DFT results

La$_{2}$IrIn$_{8}$ [P4/mmm] by SevenNet-l3i5 (machine-learned potential) => heat of formation -0.47 eV/atom
FeAuSb$_{4}$ [P2/m] by BEEF-vdW => heat of formation 0.01 eV/atom
Ba$_{2}$Ag$_{2}$TiSe$_{4}$S [Cm] by r²SCAN (remark: doubtful: it includes the strain energy of another functional's geometry) => heat of formation -1.36 eV/atom
CsIF$_{2}$ [P6$_{3}$/mmc] by r2SCAN+D3(BJ) (remark: doubtful: it includes the strain energy of another functional's geometry) => heat of formation -2.09 eV/atom
IrPb$_{2}$ [Fm-3m] by RPA@r2SCAN => heat of formation 0.13 eV/atom
TiIn$_{2}$AlO$_{6}$ [R3] by AM05 (remark: doubtful: it includes the strain energy of another functional's geometry) => heat of formation -2.20 eV/atom
HfPd4Al3 [R-3m] by WC => heat of formation -0.82 eV/atom
Mo3Si5C8 [P3m1] by HSE (remark: doubtful: it includes the strain energy of another functional's geometry) => heat of formation 0.19 eV/atom
indium(III) telluride [I4$_{1}$md] by r²SCAN => heat of formation -0.44 eV/atom [lab value: In2Te3 (F-43m): formation enthalpy -47 kcal/mol (298 K)]
PdSnF$_{6}$ [R-3m] by N12 => heat of formation -1.68 eV/atom
TiPtNiHg [I-4m2] by WC => heat of formation -0.39 eV/atom
NaCrF$_{6}$ [Fm-3m] by BLYP (remark: doubtful: it includes the strain energy of another functional's geometry) => heat of formation -2.71 eV/atom
CoCuSb [F-43m] by optPBE-vdW => heat of formation 0.30 eV/atom
LuHBrI [P-3m1] by PET-MAD-S 1.6+D3(BJ) (machine-learned potential) => heat of formation -1.64 eV/atom
ZrAuSn [P6$_{3}$mc] by PET-OMAD-S (machine-learned potential) => heat of formation -0.54 eV/atom
HfNb$_{3}$CN$_{2}$ [Imm2] by DFT-LDA (remark: doubtful: it includes the strain energy of another functional's geometry) => heat of formation -1.25 eV/atom